First-principles data

DFT-HSE06 predicts that a Si vacancy with added 2 H near the interface of nitrided SiO2 on 4H-SiC(11-20) (2.2 Å into the 4H-SiC from interface 1) (remark: one site in one model) has a spin-only total magnetic moment of the supercell, charge state -1 of 1 μB and a peak single-atom spin from Hirshfeld population analysis, on C, in the -1 charge state of 0.57 μB.